Simulation summary

V_Bi in Bi6 O12 W1 (space group R-3) (in the growth limit that most favours this defect) was studied in r2SCAN+rVV10 with HSE06 band edges, where its formation energy (EF = Eg/2) equals 1.42 eV.
The (101) surface of LaNiSi (space group I41md) (ending in La over Ni and, on the other side, ending in La over Si) was studied in r²SCAN, where its γ_avg equals 1.33 J/m² and its average isotropic surface stress (positive = tensile) equals 1.2 N/m.
Within r2SCAN+rVV10 with HSE06 band edges, Cl on O's site in C3H12NNaO8P2 (space group P-1) (site 2i at 0.36 0.3 0.97) is found to have a (+/-) transition level above the valence band of 3.21 eV and a (+/-) transition level below the conduction band of 3.46 eV.
Si_B in B6 Br1 K3 O10 (space group R3m) (at (0.25, 0.75, 0.34) on the 9b Wyckoff position) was studied in r2SCAN with HSE06 band edges, where its emission FWHM at 300 K for hole capture in charge state -1 equals 1.08 eV.